Computed values

Q: What does LAK with a full core hole on r2SCAN geometries give for an O atom (of a hydroxyl; neighbours In at 2.24 Å (which has 6 O), In at 2.25 Å (6 O), In at 2.25 Å (5 O); H at 0.977 Å; 0.98 Å from the defect) at interstitial H (charge +1; as a hydroxyl; nearest metals In at 2.8 Å, In at 2.8 Å, Ga at 2.8 Å, In at 2.9 Å and Ga at 2.9 Å) in low-density amorphous InGaZnO4 (4.75 g/cm³) (remark: such values missed their lab check; a learned potential made the glass)?
A: The oxygen K-edge absorption threshold shift ΔE relative to the same atom in the absence of the defect is 2.52 eV and the ΔE_centroid (O K-edge XAS, relative to the same atom without the defect) is 1.01 eV.

Q: What does r2SCAN with half a core hole give for an O atom (neighbours Ga at 1.88 Å (which has 4 O), Ga at 1.90 Å (4 O), Ga at 1.93 Å (4 O); 3.81 Å from the defect) at an O vacancy (charge +2; the missing O was bonded to 3 Ga; nearest metals Ga at 1.7 Å, Ga at 2.1 Å, Ga at 2.2 Å, Ga at 2.5 Å and Ga at 3.3 Å) in In-Ga-O in the amorphous phase (In:Ga at. ratio 1:5) (remark: such values missed their lab check; a learned potential made the glass)?
A: The oxygen K-edge absorption threshold shift ΔE relative to the same atom in the absence of the defect is 0.60 eV and the ΔE_centroid (O K-edge XAS, relative to the same atom without the defect) is -0.13 eV.

Q: What does r2SCAN with a full core hole give for an O atom (of a hydroxyl; neighbours Ga at 1.89 Å (which has 5 O), In at 2.10 Å (6 O), Zn at 2.27 Å (5 O); H at 0.990 Å; 0.99 Å from the defect) at interstitial H (charge +1; as a hydroxyl; nearest metals Ga at 2.4 Å, Ga at 2.5 Å, Ga at 2.6 Å, In at 2.8 Å and Zn at 2.8 Å) in amorphous In-Ga-Zn-O (In:Ga:Zn = 2:3:1) (remark: such values missed their lab check; a learned potential made the glass)?
A: The oxygen K-edge absorption threshold shift ΔE relative to the same atom in the absence of the defect is 1.38 eV and the ΔE_centroid (O K-edge XAS, relative to the same atom without the defect) is 1.08 eV.

Q: What does r2SCAN with half a core hole give for an O atom (neighbours In at 2.05 Å (which has 4 O), In at 2.09 Å (5 O), In at 2.10 Å (6 O); 2.91 Å from the defect) at an O vacancy (charge 0; the missing O was bonded to 4 In; nearest metals In at 1.9 Å, In at 2.1 Å, In at 2.3 Å, In at 2.8 Å and In at 3.9 Å) in am-In2O3 (remark: such values missed their lab check; a learned potential made the glass; the structure isn't a minimum in HSE06; it may ionize in a larger cell)?
A: The oxygen K-edge absorption threshold shift ΔE relative to the same atom in the absence of the defect is -0.60 eV and the ΔE_centroid (O K-edge XAS, relative to the same atom without the defect) is -0.23 eV.

Task: estimate the LAK with a full core hole on r2SCAN geometries result for an O atom (of a hydroxyl; neighbours In at 2.07 Å (which has 5 O), In at 2.14 Å (6 O); H at 0.976 Å; 0.98 Å from the defect) at interstitial H (charge +1; as a hydroxyl; nearest metals In at 2.6 Å, Ga at 2.6 Å, In at 2.8 Å, In at 3.1 Å and In at 3.1 Å) in amorphous In-Ga-Zn-O (In:Ga:Zn = 3:2:1) (remark: such values missed their lab check; a learned potential made the glass; includes a lasting rearrangement of the glass).
Answer: oxygen K-edge absorption threshold shift ΔE relative to the same atom in the absence of the defect 0.86 eV and ΔE_centroid (O K-edge XAS, relative to the same atom without the defect) 0.98 eV

Task: estimate the LAK with a full core hole on r2SCAN geometries result for an O atom (of a hydroxyl; neighbours Ga at 1.87 Å (which has 4 O), In at 2.25 Å (6 O); H at 0.971 Å; 0.97 Å from the defect) at interstitial H (charge +1; as a hydroxyl; nearest metals Ga at 2.3 Å, In at 2.8 Å, Ga at 3.0 Å, Zn at 3.1 Å and Ga at 3.2 Å) in amorphous In-Ga-Zn oxide (In:Ga:Zn = 1:4:1) (remark: such values missed their lab check; a learned potential made the glass; includes a lasting rearrangement of the glass).
Answer: oxygen K-edge absorption threshold shift ΔE relative to the same atom in the absence of the defect 2.28 eV and ΔE_centroid (O K-edge XAS, relative to the same atom without the defect) 0.39 eV

Q: What does r2SCAN with half a core hole give for an O atom (of a hydroxyl; neighbours Zn at 2.05 Å (which has 4 O), In at 2.21 Å (6 O), Zn at 2.30 Å (5 O); H at 0.996 Å; 1.0 Å from the defect) at interstitial H (charge +1; as a hydroxyl; nearest metals Zn at 2.4 Å, In at 2.7 Å, In at 2.7 Å, Zn at 2.8 Å and In at 2.9 Å) in In-Zn-O in the amorphous phase (In:Zn at. ratio 2:1) (remark: such values missed their lab check; a learned potential made the glass; includes a lasting rearrangement of the glass)?
A: The oxygen K-edge absorption threshold shift ΔE relative to the same atom in the absence of the defect is 1.75 eV and the ΔE_centroid (O K-edge XAS, relative to the same atom without the defect) is 1.19 eV.

Task: estimate the LAK with a full core hole on r2SCAN geometries result for an O atom (neighbours Ga at 1.88 Å (which has 4 O), Ga at 2.01 Å (5 O), In at 2.16 Å (5 O), In at 2.45 Å (5 O); 1.63 Å from the defect) at an O vacancy (charge +2; the missing O was bonded to 2 In and 1 Ga; nearest metals In at 2.1 Å, Ga at 2.2 Å, In at 2.5 Å, In at 2.9 Å and In at 3.1 Å) in In-Ga-O in the amorphous phase (In:Ga at. ratio 1:2) (remark: such values missed their lab check; a learned potential made the glass; includes a lasting rearrangement of the glass).
Answer: oxygen K-edge absorption threshold shift ΔE relative to the same atom in the absence of the defect 0.45 eV and ΔE_centroid (O K-edge XAS, relative to the same atom without the defect) -0.22 eV

Q: What does LAK with a full core hole on r2SCAN geometries give for an O atom (of a hydroxyl; neighbours In at 2.20 Å (which has 5 O), Zn at 2.26 Å (5 O), In at 2.40 Å (6 O); H at 1.005 Å; 1.0 Å from the defect) at interstitial H (charge +1; as a hydroxyl; nearest metals In at 2.5 Å, In at 2.6 Å, Ga at 2.6 Å, Zn at 2.7 Å and In at 2.7 Å) in amorphous In-Ga-Zn-O (In:Ga:Zn = 2:1:3) (remark: such values missed their lab check; a learned potential made the glass)?
A: The oxygen K-edge absorption threshold shift ΔE relative to the same atom in the absence of the defect is 1.96 eV and the ΔE_centroid (O K-edge XAS, relative to the same atom without the defect) is 1.08 eV.

Task: estimate the r2SCAN with half a core hole result for an O atom (neighbours Ga at 1.87 Å (which has 4 O), Zn at 2.13 Å (5 O), Ga at 2.19 Å (5 O), In at 2.26 Å (6 O); 2.6 Å from the defect) at an O vacancy (charge +2; the missing O was bonded to 1 In and 2 Ga; nearest metals In at 2.2 Å, Ga at 2.4 Å, Ga at 2.8 Å, Ga at 2.9 Å and Zn at 3.0 Å) in amorphous In-Ga-Zn-O (In:Ga:Zn = 1:3:2) (remark: such values missed their lab check; a learned potential made the glass).
Answer: oxygen K-edge absorption threshold shift ΔE relative to the same atom in the absence of the defect 0.13 eV and ΔE_centroid (O K-edge XAS, relative to the same atom without the defect) -0.21 eV

Q: What does r2SCAN with a full core hole give for an O atom (neighbours Zn at 1.82 Å (which has 3 O), Zn at 1.93 Å (4 O), Zn at 1.95 Å (5 O); 3.61 Å from the defect) at an O vacancy (charge +2; the missing O was bonded to 2 Ga and 2 Zn; nearest metals Zn at 2.1 Å, Ga at 2.5 Å, Ga at 2.6 Å, Ga at 2.6 Å and Zn at 2.7 Å) in amorphous Ga-Zn oxide (Ga:Zn = 1:2) (remark: such values missed their lab check; a learned potential made the glass)?
A: The oxygen K-edge absorption threshold shift ΔE relative to the same atom in the absence of the defect is -0.24 eV and the ΔE_centroid (O K-edge XAS, relative to the same atom without the defect) is 0.55 eV.

Q: What does r2SCAN with half a core hole give for an O atom (neighbours Zn at 1.90 Å (which has 4 O), Zn at 1.91 Å (4 O), Zn at 1.92 Å (4 O); 2.16 Å from the defect) at an O vacancy (charge 0; the missing O was bonded to 2 In and 2 Zn; nearest metals Zn at 2.1 Å, Zn at 2.2 Å, In at 2.3 Å, In at 2.6 Å and Zn at 3.3 Å) in In-Zn-O in the amorphous phase (In:Zn at. ratio 1:2) (remark: such values missed their lab check; a learned potential made the glass)?
A: The oxygen K-edge absorption threshold shift ΔE relative to the same atom in the absence of the defect is -0.71 eV and the ΔE_centroid (O K-edge XAS, relative to the same atom without the defect) is -0.15 eV.

Task: estimate the LAK with a full core hole on r2SCAN geometries result for an O atom (of a hydroxyl; neighbours Ga at 1.86 Å (which has 4 O), Zn at 1.97 Å (4 O); H at 0.986 Å; 0.99 Å from the defect) at interstitial H (charge +1; as a hydroxyl; nearest metals Ga at 2.4 Å, Zn at 2.4 Å, Ga at 2.7 Å, Ga at 2.7 Å and Zn at 2.9 Å) in Ga-Zn-O in the amorphous phase (Ga:Zn at. ratio 1:1) (remark: such values missed their lab check; a learned potential made the glass; includes a lasting rearrangement of the glass).
Answer: oxygen K-edge absorption threshold shift ΔE relative to the same atom in the absence of the defect 1.88 eV and ΔE_centroid (O K-edge XAS, relative to the same atom without the defect) 0.98 eV